{"compound": "CdZrF6", "space_group": "Fm-3m", "method": "DFT-r2SCAN", "calculated rate of change of the minimum vertical gap with the natural logarithm of volume [eV]": -7.25, "bulk modulus (K) [GPa]": 74.6}
{"compound": "Al3In4MgSr2", "space_group": "No. 115", "method": "DFT-r2SCAN", "V_zz(Sr) [×10²¹ V/m²]": 2.06, "Sr quadrupolar asymmetry parameter η_Q": 0.70, "absolute value of the nuclear quadrupole coupling constant of strontium [MHz]": 15.2, "max. NQR freq. (Sr) [MHz]": 2.42, "V_zz(Mg) [×10²¹ V/m²]": -1.06, "Mg quadrupolar asymmetry parameter η_Q": 0.00}
{"compound": "BaPdSn2Ge", "space_group": "I4mm", "method": "DFT-r2SCAN", "density of states at the Fermi energy [per eV per atom]": 0.32}
{"compound": "CaMg2WO6", "space_group": "R3", "method": "DFT-r2SCAN", "single-crystal elastic constant C11 [GPa]": 246, "single-crystal elastic constant C12 [GPa]": 104, "single-crystal elastic constant C13 [GPa]": 72.5, "single-crystal elastic constant C33 [GPa]": 224, "single-crystal elastic constant C44 [GPa]": 63.1, "single-crystal elastic constant C14 [GPa]": 7.6}
{"compound": "TaCaNa5P4", "space_group": "No. 9", "method": "DFT-r2SCAN", "absolute value of the nuclear quadrupole coupling constant of tantalum [MHz]": 377, "max. NQR freq. (Ta) [MHz]": 76.9}
{"compound": "CuSr2F6", "space_group": "No. 139", "method": "DFT-r2SCAN", "calculated E_g [eV]": 0.55}
{"compound": "ErDy3Na4Se8", "space_group": "No. 166", "method": "r2SCAN+rVV10", "n-type DOS effective mass [m_0]": 1.1, "CB effective density of states at 300 K [cm^-3]": 2.9e+19, "energy separation to the next conduction band [eV]": 0.01, "hole mass [m_0]": 0.74, "density-of-states mass m_d* for holes [m_0]": 1.4, "300 K effective density of valence-band states N_V [cm^-3]": 4.4e+19}
{"compound": "IrYLa2", "space_group": "No. 62", "method": "DFT-r2SCAN", "per-atom electron population of the occupied La(5d) states": 2.3, "La 5d-band center vs. E_F (occupied states) [eV]": -1.67, "per-atom electron population of the occupied La(4f) states": 0.2, "La 4f-band center vs. E_F (occupied states) [eV]": -1.76, "per-atom electron population of the occupied Y(4d) states": 1.8, "Y 4d-band center vs. E_F (occupied states) [eV]": -1.59}